| Compound | System | Method | Remark | Result |
|---|---|---|---|---|
| F at the Σ5 (310)[001] symmetric tilt grain boundary in bcc Mo | one solute atom per 0.78 nm² | DFT (PBEsol) | only its sign in r2SCAN was checked against measurements | Rice-Wang change in the work of separation per solute atom (negative if embrittling) (solute at its most stable site on either fracture surface) -3.39 eV |
| bare Ru(0001) slab | N atom (bonded to N) of intact adsorbed N2, coverage 0.99 per nm² | PBEsol ΔSCF on r2SCAN+rVV10 geometries | - | core-level N 1s binding energy (from the Fermi level, calibrated to one measured line) 398.65 eV |
| dissociative electron ionisation of an isolated PF2Br molecule giving neutral PF2, Br⁺ and 2 outgoing electrons | - | B2GP-PLYP-D3(BJ)//ωB97X-D3(BJ) | not checked against measurements | thermochemical threshold energy at 0 K 14.56 eV |
| interstitial H near the interface of amorphous ZrO2 on amorphous Al2O3 | 5.8 Å into the amorphous ZrO2 from interface 2, bonded to 1 O at charge +1, bonded to 2 Zr at charge -1 | hybrid DFT (HSE06) | one site in one model; the H stays a proton, with its electrons on the stack's own atoms; this method missed its lab check | effective correlation energy U (charge 0) -1.20 eV |
| amorphous indium gallium zinc oxide with an atomic ratio of In:Ga:Zn = 1:1:4 | Zn atom (bonded to 4 O; 3.27 Å from the defect) at an O vacancy holding one H (charge +1; as H on metal; the missing O was bonded to 1 Ga and 2 Zn; nearest metals Zn at 1.9 Å, Ga at 1.9 Å, Zn at 2.3 Å, Zn at 3.5 Å and In at 3.6 Å) | DFT (r2SCAN) | such values missed their lab check; a learned potential made the glass; the sign means little, as η is near 1 | quadrupole coupling C_Q of ⁶⁷Zn 11.9 MHz; field-gradient asymmetry η 0.96 |
| amorphous indium gallium zinc oxide with an atomic ratio of In:Ga:Zn = 2:3:1 | O atom (neighbours Ga at 1.83 Å (which has 3 O), Ga at 1.88 Å (5 O), In at 2.13 Å (5 O); 3.09 Å from the defect) at an O vacancy (charge +1; the missing O was bonded to 2 Ga and 1 Zn; nearest metals Ga at 1.8 Å, Zn at 2.0 Å, In at 2.5 Å, Ga at 3.0 Å and Zn at 3.2 Å) | LAK on r2SCAN geometries | a learned potential made the glass; it may ionize in a larger cell; this form is never the stable one in HSE06 | net s spin on the atom (in its PAW sphere) 0.007 electrons; net p spin on the atom (in its PAW sphere) 0.035 electrons |
| free pair of neutral sodium and vanadium atoms | lowest electronic state found, the interaction energy over the bare nuclei's repulsion | scalar-relativistic r2SCAN | not checked against measurements; r2SCAN's free V atom has a configuration that isn't the lowest in CCSD(T) | screening function (1.3 Å apart) 0.00552; screening function (1.4 Å apart) 0.00391; screening function (1.5 Å apart) 0.00282; screening function (1.6 Å apart) 0.00208; screening function (1.8 Å apart) 0.00118; screening function (2 Å apart) 0.000562 |
| amorphous InGaZnO4 of low density (5.24 g/cm³) | O atom (bonded to 1 In, 1 Ga and 1 Zn; 2.68 Å from the defect) at an O vacancy holding two H (charge +2; as one H on metal and a hydroxyl; the missing O was bonded to 2 Ga and 2 Zn; nearest metals Ga at 1.8 Å, Ga at 1.9 Å, Zn at 2.6 Å, Zn at 3.4 Å and Zn at 3.6 Å) | LAK on r2SCAN geometries | such values missed their lab check; a learned potential made the glass; includes a lasting rearrangement of the glass | quadrupole coupling C_Q of ¹⁷O 5.25 MHz |
| N_O with added H near the a-Al2O3/a-InGaZn4O7 interface | 6.4 Å into the amorphous InGaZn4O7 from interface 1 | TASK | one site in one model; the glass itself may hold the carrier; includes a wider rearrangement of the stack; its depth differs with its charge; the same calculation in HSE06 missed its lab check | transition level above valence band of amorphous InGaZn4O7 (+4/+3) 0.39 eV; transition level above valence band of amorphous InGaZn4O7 (+3/0) 0.22 eV |
| monoclinic hafnium dioxide | H-H pair (H_i–H_i), net spin 1 μB at charge -1 and 0 μB at charge -2, in a metastable form at charge -2 | HISS | one charge is never the lowest (negative U); the pair isn't bound at some charges; one vibration describes it poorly; the host also self-traps holes; such values missed their lab check | emission width at 0 K (hole capture at charge -2) 0.49 eV |
| amorphous indium gallium zinc oxide with an atomic ratio of In:Ga:Zn = 1:3:2 | Zn atom (bonded to 5 O; to 4 O without the defect; 3.66 Å from the defect) at interstitial H (charge -1; as H on metal; nearest metals Zn at 1.6 Å, In at 2.1 Å, Ga at 2.4 Å, Ga at 3.1 Å and Ga at 3.2 Å) | LAK on r2SCAN geometries | such values missed their lab check; a learned potential made the glass; usually not the lowest form at this charge; includes a lasting rearrangement of the glass | quadrupole coupling C_Q of ⁶⁷Zn 20.1 MHz |
| Si4O5N2/Si(001) | Si atom (bonded to 2 O at 1.62 to 1.66 Å and 2 Si at 2.38 to 2.50 Å; 0.5 Å into the Si from the interface) in a stack | r2SCAN ΔSCF on HSE06 geometries | atoms' shifts narrowly missed their lab check; one small model of the interface; the frozen core made Si's shifts 12% too large in test molecules | core-level Si 2p binding-energy shift (relative to the mean line inside the Si) 2.23 eV |
| orthorhombic germanium monoselenide | As at the Se position, with the pure elements as reservoirs | r2SCAN+rVV10 with HSE06 band edges | not checked against measurements | formation energy with Fermi level in mid gap 0.93 eV; most stable charge with Fermi level in mid gap -1 e |
| gaseous TiEtCl2 | name: dichloro(ethyl)titanium | ωB97X-D3(BJ) | - | Ti-C distance (center to ligand) 2.038 Å; Ti-Cl distance (center to ligand) 2.224 Å; C-Ti-Cl angle 114 degrees; Cl-Ti-Cl angle 129 degrees |
| otherwise hydrogen-covered germanium (110) surface | reaction PH3(g) → PH2* + H* (dissociative adsorption) at two bonded surface atoms (bare Ge and bare Ge), 1.36 nm² cell | RPBE//r2SCAN+rVV10 | r2SCAN+rVV10 missed its lab check on barriers | activation barrier (from the adsorbed state) 0.85 eV; transition-state energy (relative to the separated reactants) 0.67 eV; reverse barrier 1.45 eV |
| substitution equilibrium [Mo(H2O)6]³⁺ + F⁻ ⇄ [MoF(H2O)5]²⁺ + H2O in aqueous medium | - | LC-ωPBE-D3(BJ)/SMD//B3LYP-D4 with no outer waters | the same calculation in ωB97M-V/SMD missed its lab check; the method's mean absolute error on like measurements is 8.8 log units | log10 of the binding constant at 25 °C 21.0 |
| diamond(100)(2×1) + 4.0 F/nm², adsorbed on the bare symmetric-dimer surface | 1.01 nm² cell | rev-vdW-DF2//r2SCAN+rVV10 | r2SCAN+rVV10 missed its lab check on level shifts; r2SCAN+rVV10's magnetism here may be an artefact | shift of the vacuum level from the unmodified surface (against the potential deep in the slab) 0.47 eV |
| Cl occupying W sites at the coincidence-lattice interface of tetragonal WSi2(110) against Ta-terminated TaN(0001) (WC structure) | one solute atom per 0.71 nm², matched at 4:9 surface cells, rotated by 0.2°, TaN strained by 3.1% and 2.3% | DFT (r2SCAN) | this method missed its lab check; an idealized interface, with no sites tried inside the TaN; the host has moments that may be an artifact; the conductor would break within itself first | Rice-Wang change in the work of separation per solute atom (negative if embrittling) (solute on the WSi2 fracture surface) -3.67 eV; change in the work of separation per area (solute on the WSi2 fracture surface) -0.83 J/m² |
| aqueous-phase conversion of [In(H2O)6]³⁺ to [In(C6H4NO2)(H2O)4]²⁺ by uptake of C6H4NO2⁻ and loss of 2 H2O | ligand, in any protonation state: picolinate | ωB97M-V/C-PCM//B3LYP-D4 with no outer waters | the same calculation in ωB97M-V/SMD missed its lab check | log10 of the binding constant at 25 °C 25.9 |
| reaction Ta(NH3)Cl2* → Ta(NH3)Cl* + Cl* on ε-TaN(10-11) | - | non-spin-polarized r2SCAN+rVV10//rev-vdW-DF2 | the same calculation in rev-vdW-DF2 missed its lab check; these minima needn't be the lowest | forward barrier from the local minimum just before the transition state 0.065 eV; reverse barrier from the local minimum just after the transition state 0.582 eV |
| gas-phase dissociation Ru(allyl)(CO)2 → Ru(allyl)(CO) + CO | - | B2GP-PLYP-D3(BJ)//ωB97X-D3(BJ) | not checked against measurements | bond dissociation energy at 0 K 2.16 eV |
| gaseous SiF3I | name: trifluoroiodosilane | PBE0-D3(BJ)//ωB97X-D3(BJ) | - | vertical ionization energy 10.73 eV; adiabatic ionization energy 10.31 eV |
| gas-phase reaction SiH2F2 → SiHF2 + H | - | a collision-limit estimate on ωB97M(2)//PBE0-D3(BJ) with Lindemann falloff | not checked against measurements | log10 of an upper bound on the rate constant in s⁻¹ (300 °C, in 100 Pa of N2) -22.1 |
| reaction AlH(N(CH3)2)2* → Al(N(CH3)2)2* + H* on Al/Co-terminated CoAl(110) | - | optB88-vdW//rev-vdW-DF2 | the same calculation in rev-vdW-DF2 missed its lab check | activation barrier from the adsorbed reactant 0.11 eV; energy of the transition state relative to the gas-phase reactant -3.16 eV |
| Si2H6* → 2 SiH3* on Si-terminated NiSi2(111) | - | harmonic transition-state theory on RPBE//rev-vdW-DF2 | a lower path, on which other bonds change too, may exist; the reactant is unbound in this method, so this means little | log10 of the forward rate constant in s⁻¹ (200 °C) 0.8; log10 of the forward rate constant in s⁻¹ (300 °C) 2.7; log10 of the forward rate constant in s⁻¹ (400 °C) 4.1 |
| polar orthorhombic (Pca21) HfO2 with Mg on 3.12% of the cation sites and compensating vacancies on 1.56% of the O sites | (111) film at +2% biaxial strain, one quasi-random Hf31MgO63 cell, uniform polarization reversal through the tetragonal structure | DFT-LDA | not checked against measurements; the tetragonal structure is distorted | switching barrier 47.1 meV per formula unit; energy of the reversed state relative to the start, with the dopants left in place 6.0 meV per formula unit; spontaneous polarization (half the charge switched along c) 48.0 μC/cm² |
| nitrided SiO2 layer on (110)-oriented Si | mean line of the regular Si atoms inside the Si in a stack | HSE06 ΔSCF | one small model of the interface | core-level Si 2p binding energy (from the valence band maximum of Si, calibrated to one measured line) 99.13 eV |
| amorphous Al2O3 with a surface OH density of 7.2 nm⁻² | Si atom (in Br3Si; bonded to 3 Br, and to O of the surface) of reacted SiBr4 (split into Br3HOSi (with OH from the slab, with no bond to the surface) and Br (on Al)), coverage 0.90 per nm² | r2SCAN on r2SCAN+rVV10 geometries | one small patch, and a learned potential made the glass; the surface is metastable, as it has a lower form; other products may be lower | Bader charge of Si (ground state) 2.80 e; Bader charge of Si (with the core hole, counting its charge) 1.92 e; adsorbate's gain of Bader electrons with the core hole (which overstates the charge transfer) 0.26 |
| gas-phase dissociative electron attachment e⁻ + InMe(OMe) → In(OMe)⁻ + CH3 | - | PBE0-D3(BJ)//ωB97X-D3(BJ) | not checked against measurements | thermochemical threshold energy at 0 K 0.45 eV |
| Cu2O(100) with 5.6 bridging OH per nm² (a model of copper's native oxide) | acetic acid adsorbed, 1.43 nm² cell | optB88-vdW//r2SCAN+rVV10 | not checked against measurements | molecular adsorption energy (negative if bound) -0.90 eV |
| CrB-type calcium monosilicide | r2SCAN structure, axes c < a < b | HSE06 + Boltzmann transport with a constant mean free path | the same calculation in r2SCAN missed its lab check; the mean Hall coefficient's sign depends on the scattering that is assumed; so anisotropic that a polycrystal's value can lie far from the mean | ordinary weak-field Hall coefficient at 295 K (negative if electron-like) (field along a) -14.6 ×10⁻¹⁰ m³/C; ordinary weak-field Hall coefficient at 295 K (negative if electron-like) (field along b) 7.53 ×10⁻¹⁰ m³/C; ordinary weak-field Hall coefficient at 295 K (negative if electron-like) (field along c) -0.785 ×10⁻¹⁰ m³/C; ordinary weak-field Hall coefficient at 295 K (negative if electron-like) (averaged over directions) -2.63 ×10⁻¹⁰ m³/C |
| clean m-ZrO2(-111) | Cl atom (in Cl4Si2; bonded to Si; Cl-Si 2.05 Å) of reacted Si2Cl6 (split into Cl4Si2 (on O and Zr) and 2 × Cl (on Zr)), coverage 0.75 per nm² | r2SCAN ΔSCF on r2SCAN+rVV10 geometries | its lab check passed, but had no case like this; other products may be lower | core-level Cl 2p3/2 binding energy (from the vacuum level of the adsorbate-free surface, calibrated to one measured line) 205.70 eV |